First-principles data

## Sn<sub>2</sub>Zn<sub>3</sub>CdO<sub>8</sub> in R-3m
SOGGA11 results
computed largest gap near E<sub>F</sub>: 0.683 eV
computed energy separation between the highest filled and lowest empty states: 0.683 eV